First-principles data

ordered Si0.75Ge0.25Cl2 in Pm, #6 | HSE06+D3 | highest phonon frequency at q = 0 for the cell used in the calculation: 616.6 cm⁻¹ | formation energy referenced to the Pnma phases of SiCl2 and GeCl2: 1.417 meV/atom
MgYScHfO6 in R3, #146 | DFT-r2SCAN | highest phonon frequency at q = 0 for the cell used in the calculation: 674.4 cm⁻¹ | formation energy referenced to the R3 phases of MgY2HfO6 and MgSc2HfO6: 16.30 meV/atom
Cs2TeI4Cl2 in I4/mmm, #139 | DFT-PBEsol | highest phonon frequency at q = 0 for the cell used in the calculation: 246.5 cm⁻¹
Sr2ScIn3O8 in Cm | DFT-r2SCAN | highest phonon frequency at q = 0 for the cell used in the calculation: 641.7 cm⁻¹ | formation energy referenced to the Cmcm phases of SrSc2O4 and SrIn2O4: 8.464 meV/atom
MnZn3Te4 in P-42m, #111, (110) plane strained biaxially by +1.6% | DFT-HSE06 | highest phonon frequency at q = 0 for the cell used in the calculation: 205.4 cm⁻¹ | largest local magnetic moment (spin contribution): 4.620 μ_B | energy difference ΔE with respect to the unstrained lattice: 3.960 meV/atom | average in-plane stress (tensile positive): 1.311 GPa
Ag2AuTlTiS4 in P-42m, #111 | vdW-DF3-opt2 | highest phonon frequency at q = 0 for the cell used in the calculation: 384.2 cm⁻¹
K4ZnNiSe4 in C2/m | DFT-HSE06 | highest phonon frequency at q = 0 for the cell used in the calculation: 267.8 cm⁻¹
lanthanum scandium oxide in P-6m2, #187 | DFT-PBEsol | highest phonon frequency at q = 0 for the cell used in the calculation: 648.0 cm⁻¹
MnO in Cmc21, -3% biaxial strain in the (001) plane, other dimensions held | DFT-HSE06 | highest phonon frequency at q = 0 for the cell used in the calculation: 550.1 cm⁻¹ | largest local magnetic moment (spin contribution): 4.144 μ_B | energy difference ΔE with respect to the unstrained lattice: 19.63 meV/atom | average in-plane stress (tensile positive): -8.218 GPa [experiment: unstrained MnO (Fm-3m): ordered moment = 5 μB (for Mn, neutron diffraction)]
Ba2CaSrNb2O9 in P-3m1 | DFT-PBEsol | highest phonon frequency at q = 0 for the cell used in the calculation: 823.7 cm⁻¹
H3OCl in R3m, #160 | DFT (LDA) (remark: doubtful: it relaxed to a cell whose proportions differ from the given one's by over 8%) | highest phonon frequency at q = 0 for the cell used in the calculation: 2862 cm⁻¹
In2GaAlAsP3 in Cm, #8 | DFT-PBEsol | highest phonon frequency at q = 0 for the cell used in the calculation: 404.4 cm⁻¹ | formation energy referenced to the Cm phases of In2GaAlAs4 and In2GaAlP4: 1.278 meV/atom
TiV2C2N in C2, #5 | GFN1-xTB (tight binding) | highest phonon frequency at q = 0 for the cell used in the calculation: 624.1 cm⁻¹ | formation energy referenced to the Immm phases of Ti3C2N and V3C2N: -129.1 meV/atom
Bi2Se2IBr in Pm | PET-OMat-S+D3(BJ) (machine-learned potential) | highest phonon frequency at q = 0 for the cell used in the calculation: 178.2 cm⁻¹ | formation energy referenced to the P21/m phases of BiSeI and BiSeBr: 0.675 meV/atom
Cs2SiAsP in Ima2, #46 | PET-OMAD-S+D3(BJ) (machine-learned potential) | highest phonon frequency at q = 0 for the cell used in the calculation: 471.9 cm⁻¹ | formation energy referenced to the Ibam phases of Cs2SiP2 and Cs2SiAs2: 1.122 meV/atom
Ag3NiIn2 in Pm | SevenNet-0 (machine-learned potential) | highest phonon frequency at q = 0 for the cell used in the calculation: 175.8 cm⁻¹
Mg4PdAu3Al2 in C2, #5 | DFT-PBEsol (remark: doubtful: the k-mesh, or the interpolation on it, may be too coarse) | highest phonon frequency at q = 0 for the cell used in the calculation: 367.9 cm⁻¹
rock-salt CaSe in Fm-3m | DFT-PBEsol | highest phonon frequency at q = 0 for the cell used in the calculation: 198.9 cm⁻¹
LiAgAl2Te4 in I-42m | DFT-HSE06 | highest phonon frequency at q = 0 for the cell used in the calculation: 364.6 cm⁻¹
A-type yttrium(III) oxide in P-3m1, #164 | DFT-PBEsol | highest phonon frequency at q = 0 for the cell used in the calculation: 502.6 cm⁻¹
AgGa2AsTe2 in I-4m2 | DFT-PBEsol | highest phonon frequency at q = 0 for the cell used in the calculation: 243.1 cm⁻¹
Cu4Ag in C2/m, #12 | PET-OMat-S (machine-learned potential) | highest phonon frequency at q = 0 for the cell used in the calculation: 231.5 cm⁻¹
BaMnFeP2 in I-4m2, #119 | DFT-PBEsol | highest phonon frequency at q = 0 for the cell used in the calculation: 422.3 cm⁻¹ | largest local magnetic moment (spin contribution): 0.868 μ_B
ordered HgSe0.25S0.75 in Amm2, #38 | DFT-r2SCAN | highest phonon frequency at q = 0 for the cell used in the calculation: 274.7 cm⁻¹ | formation energy referenced to the P42/mnm phases of HgS and HgSe: 4.239 meV/atom
SrCaTiPtO6 in I-4, #82 | DFT-HSE06 | highest phonon frequency at q = 0 for the cell used in the calculation: 835.3 cm⁻¹
Ca2Ga2O5 in Fmmm, #69 | DFT-HSE06 | highest phonon frequency at q = 0 for the cell used in the calculation: 745.7 cm⁻¹
TaNi2 in Cmmm, #65 | MACE-MPA-0 (machine-learned potential) | highest phonon frequency at q = 0 for the cell used in the calculation: 223.5 cm⁻¹
germanium(II) selenide in P4/nmm, #129, at the lattice parameters of GeS | DFT (LDA) | highest phonon frequency at q = 0 for the cell used in the calculation: 171.0 cm⁻¹
Ag3Au in P63/mmc, #194 | EAM (force field) | highest phonon frequency at q = 0 for the cell used in the calculation: 176.2 cm⁻¹ | alloy formation energy referenced to the P63/mmc phases of gold and silver: 10.94 meV/atom
ordered Cd0.25Hg0.75Te in P-43m, #215 | DFT-r2SCAN | highest phonon frequency at q = 0 for the cell used in the calculation: 140.2 cm⁻¹ | formation energy referenced to the F-43m phases of CdTe and HgTe: 4.180 meV/atom
ZrTiGe in P4/nmm, #129 | PET-OMAD-S (machine-learned potential) | highest phonon frequency at q = 0 for the cell used in the calculation: 302.4 cm⁻¹
BiSbTi4O11 in Cm | DFT-r2SCAN | highest phonon frequency at q = 0 for the cell used in the calculation: 911.3 cm⁻¹